First-principles data

NbIr2Al [Fm-3m, cubic]
functional: vdW-DF3-opt1
wavenumber of the lowest-lying optical phonon at the Brillouin zone centre (negative if imaginary): -110.3 cm-1

Cu3Au-type Pt3In, +2.25% [111] uniaxial strain
functional: HSE06
computed band gap: 0.00 eV
experimental value: unstrained Pt3In (Cu3Au type, Pm-3m): band gap 0 eV (a metal, no gap)

FePd2Cu [P4/mmm, tetragonal], -1.5% [001] uniaxial strain
functional: EAM (force field)
volume: 13.4 A^3/atom

BaSrCdAs2 [Cmc21, orthorhombic], -3% biaxial strain parallel to (001), zero out-of-plane strain
functional: HSE06
remark: without LO-TO splitting
maximum zone-center phonon frequency (no LO-TO splitting): 198 cm-1

MnV2S4 [P-1]
functional: SevenNet-0 (machine-learned potential)
remark: not the ground state
elastic Debye temperature θ_D: 412.2 K

Cd2Hg3STe4 [Cm], -0.8% uniaxial strain along [010]
functional: PBEsol
remark: without LO-TO splitting
maximum zone-center phonon frequency (no LO-TO splitting): 256 cm-1

Ba2Li3Ge [R-3m, rhombohedral]
functional: PBEsol
elastic stiffness coefficient c33: 12.53 GPa
elastic stiffness coefficient c44: 5.72 GPa
ν_H: 0.336
aggregate compressional wave velocity V_P: 2.475 km/s
transverse sound velocity v_t of the polycrystalline aggregate: 1.232 km/s
elastic Debye temperature θ_D: 137.1 K

LuScCu4O8 [I-4, tetragonal]
functional: MACE-MPA-0 (machine-learned potential)
transverse sound velocity v_t of the polycrystalline aggregate: 3.011 km/s
elastic Debye temperature θ_D: 460.5 K

Zr2PdAg3In2 [P-4m2, tetragonal]
functional: PBEsol
computed band gap: 0.00 eV

TaW3 [Immm, orthorhombic], +1% biaxial strain parallel to (001)
functional: PET-OMAD-S (machine-learned potential)
volume: 16.3 A^3/atom

ScGaZnO4 [R3m, rhombohedral], -0.75% biaxial strain parallel to (0001)
functional: HISS
computed band gap: 5.14 eV

WGe [P4/nmm, tetragonal]
functional: r2SCAN
ρ: 14.00 g/cm³
mean nearest-neighbour distance: 2.628 Å
cell length a: 3.251 Å
lattice constant c: 5.755 Å
mean Ge-site bond distance (CN = 14): 2.887 Å